Computed values

We ran r2SCAN meta-GGA on La3FeAl3Si2 (space group #189) and found that its mean Bader basin volume (La) is 22.4 Å³, its mean Bader basin volume (Fe) is 21.5 Å³, its mean Bader basin volume (Al) is 17.4 Å³ and its mean Bader basin volume (Si) is 28.7 Å³.
We ran r2SCAN meta-GGA on YbFe6Ge6 (space group P6/mmm) and found that its mean Bader basin volume (Yb) is 14.0 Å³, its mean Bader basin volume (Fe) is 11.7 Å³ and its mean Bader basin volume (Ge) is 16.6 Å³.
We ran r2SCAN meta-GGA on Ca3Cu2In7 (space group #166) and found that its mean Bader basin volume (Ca) is 16.5 Å³, its mean Bader basin volume (Cu) is 18.3 Å³ and its mean Bader basin volume (In) is 28.9 Å³.
We ran r2SCAN meta-GGA on Ti6PdZn (space group #200) and found that its mean Bader basin volume (Ti) is 13.6 Å³, its mean Bader basin volume (Pd) is 25.6 Å³ and its mean Bader basin volume (Zn) is 21.7 Å³.